Calculated properties

With DFT (PBE), we obtain for YGa3N4 (R-3m) a calculated smallest direct gap of 0.806 eV.
Calculations on CaB6 (Pm-3m) (-0.75% uniaxial strain along [001]) with DFT (PBE) yield a total energy per atom referenced to zero strain of 0.834 meV/atom and a uniaxial stress (tension positive) of -3.249 GPa.
Calculations on tetragonal Ruddlesden-Popper Sr3Hf2O7 with DFT (r2SCAN) yield a hole effective mass (harmonic mean over directions) of 1.450 m0.
With PET-OMat-S (machine-learned potential), we obtain for Cd3PSb (Cmme) a B0 of 41 GPa.